Task: estimate the PET-MAD-S 1.6 (machine-learned potential) result for fcc elemental tin.
Answer: energy relative to the diamond structure 240.7 meV/atom

Task: estimate the r²SCAN result for Si (Ia-3) (remark: doubtful: it includes the strain energy of another functional's geometry).
Answer: energy relative to the diamond structure 186.2 meV/atom

Task: estimate the RPBE result for 4H diamond (carbon).
Answer: energy relative to the diamond structure 9.06 meV/atom